DFT results

r2SCAN predicts that LiCd2InSe4 (space group Pmn21) has a bulk modulus of 41 GPa.
r2SCAN gives orthorhombic BeB2C2 (space group #59) a bulk modulus of 202 GPa.
r2SCAN+rVV10 gives hexagonal Al4SnC4 (space group #186) a density of 4.08 g/cm³, an energy above competing phases of 205 meV/atom and a cohesive energy of 5.45 eV/atom.
r2SCAN+rVV10 gives the (110) surface of CuCd2GaTe4 (space group I-42m) a semilocal electron affinity of 4.30 eV and a semilocal ionisation energy of 5.09 eV.
HSE06 gives orthorhombic TaVO5 (space group #62) a formation energy of -2.72 eV per atom.
r2SCAN gives Rb2ZnGeSe4 (space group I-42m) a volume of 28.5 Å³ per atom.
HSE06 gives monoclinic Pr15SbI16O80 (space group #5) (remark: 4f levels left out) a computed band gap of 2.72 eV.
r2SCAN predicts that a (131)-oriented orthorhombic ScCu4Al surface (space group #65) has a surface energy of 1.64 J/m².
r2SCAN predicts that a (100)-oriented orthorhombic RbAu3Ga2 surface (space group #62) has a surface energy of 0.60 J/m².
r2SCAN predicts that a (331)-oriented cubic Lu2IrIn surface (space group #225) has a surface energy of 1.03 J/m².
r2SCAN predicts that orthorhombic SrSnO3 (space group #62) has a bulk modulus of 162 GPa.
r2SCAN gives LuRu3B2 (space group P6/mmm) a shear modulus of 114 GPa and a Young's modulus of 296 GPa.
the study of a defect (r2SCAN, against HSE06's band edges) gives a Li interstitial defect (Li_i) in rhombohedral Y3BiO6 (space group #148) a defect's formation energy in mid-gap, under the growth that favours it of 1.83 eV and an interstitial's formation energy in mid-gap, from its element of -0.14 eV.
r2SCAN gives tetragonal BaLa2Mn6Si6 (space group #139) a largest atomic moment of 3.56 μB, a magnetisation of 0.00 T, a size of the spin polarisation at Fermi level of 0.00 % and a lead of parallel spins over the best other order of -158 meV per magnetic atom.
r2SCAN gives the (100) surface of NbNi4 (space group Imma) (no spin) a work function of 4.69 eV.
r2SCAN (on a learned potential's structures, which DFT didn't relax again where its forces were small, with any size correction from that potential's own relaxations) predicts that monoclinic ordered K0.5Li0.5GdMo2O8 (space group #15) has a migration barrier for interstitial H in all three directions of 0.973 eV.
r2SCAN+U predicts that a (331)-oriented cubic BaSrNiWO6 surface (space group #216) (remark: may be polar) has a surface energy of 1.26 J/m².
r2SCAN predicts that a (101)-oriented tetragonal LiZnAs surface (space group #129) has a surface energy of 0.44 J/m².
r2SCAN predicts that orthorhombic NaLuTi2O6 (space group #26) has a net magnetic moment of 0.00 μB per atom.
r2SCAN gives monoclinic Rb2NaZn2H5C4O14 (space group #14) a shear modulus of 19 GPa and a Young's modulus of 51 GPa.
r2SCAN+rVV10 gives the (211) surface of Zr3As (space group P42/n) a work function of 3.89 eV.
r2SCAN gives L12-ordered NiPt3 a density of 18.73 g/cm³, an energy above competing phases of 13 meV/atom, a cohesive energy of 5.51 eV/atom and a states at Fermi level of 1.30 per eV per atom.
r2SCAN+rVV10 gives rhombohedral YBi3O6 (space group #148) a formation energy of -1.91 eV per atom.
r2SCAN gives Co4Ir3 (space group R-3m) a density of 15.27 g/cm³, an energy above competing phases of 53 meV/atom, a cohesive energy of 5.70 eV/atom and a states at Fermi level of 0.86 per eV per atom.
r2SCAN+rVV10 gives NbGaGe (space group Cmcm) a net magnetic moment of 0.00 μB per atom.
PET-MAD, in a cluster expansion on structures that the potential relaxed and DFT didn't gives chalcopyrite BeSnAs2 (pair: Be Sn) a disordering temperature by a learned potential's cluster expansion of 1640 K, a temperature of full disorder by a learned potential's cluster expansion of 1660 K, a share of antisites at 1000 K by a learned potential's cluster expansion of 0.0 % and an ordering energy by a learned potential's cluster expansion of 86 meV per atom.
r2SCAN predicts that Zr4TaC5 (space group I4/mmm) has a bulk modulus of 249 GPa.
r2SCAN predicts that tetragonal AgUF6 (space group #132) has a formation energy of -3.18 eV per atom.
r2SCAN+rVV10 predicts that tetragonal La2ZnSb4 (space group #115) has a shear modulus of 30 GPa and a Young's modulus of 77 GPa.
r2SCAN gives the (001) surface of Hf2CoGe2 (space group C2/m) (slab: large) an adsorption energy of O by r2SCAN of -1.81 eV.
r2SCAN+rVV10 predicts that the (210) surface of Mg4HgS5 (space group I-4) has a semilocal ionisation energy of 6.67 eV and a semilocal electron affinity of 3.78 eV.
the study of adsorption in HSE06+D4 (starting from r2SCAN+rVV10's structures) predicts that the (01-2) surface of NiV9O15 (space group P-1) has an adsorption energy of CO by HSE06+D4 of -0.91 eV.